First-principles data

When alpha-SnO in P4/nmm (+3% biaxial strain in the (001) plane) is calculated with PBE+D3(BJ) (remark: without LO-TO splitting), the highest optical phonon frequency at Γ is 399 cm⁻¹.

When HfSn3O8 in P-42m (at 6 GPa) is calculated with SCAN, the volume is 11 Å³/atom.